Computed values

When LaCu2Zn9 in I41/amd is calculated with r2SCAN meta-GGA, the volume is 15.3 Å³/atom.
When AuLaPb in P6₃/mmc is calculated with r2SCAN meta-GGA, the volume is 27.8 Å³/atom.